DFT results

LAK with a full core hole on r²SCAN geometries run on a-InGaZnO4 obtained at a quenching rate of 270 K ps⁻¹, O atom (neighbours Ga at 1.87 Å (which has 5 O), In at 2.05 Å (5 O), In at 2.14 Å (6 O); 1.94 Å from the defect) at an O vacancy (charge +2; the missing O was bonded to 3 In; nearest metals In at 2.3 Å, In at 2.5 Å, In at 2.7 Å, In at 3.2 Å and Ga at 3.5 Å) (remark: such values missed their lab check; a learned potential made the glass) finished: O K-edge onset energy relative to that of the same atom in the defect-free cell = -1.46 eV, O K-edge XAS centroid shift vs. the same atom in the defect-free structure = 0.22 eV